Simulation summary

r²SCAN+rVV10 predicts that the reaction N-WF3(NH2)2* + NH3 → N-WF2(NH2)3* + HF (co-reactant's ligand exchange; following N-H* + WF6 → N-WF5* + HF and then N-WF5* + NH3 → N-WF4(NH2)* + HF and then N-WF4(NH2)* + NH3 → N-WF3(NH2)2* + HF; the grafted W is bonded to one N of the surface; one surface proton has also moved) on (0001) face of β-Si3N4 bearing 6.0 NH2 and 6.0 NH per 100 Å² (calculated in a cell of 1.50 square nanometers) has a final length of the W-N bond formed in the reaction of 1.99 Å.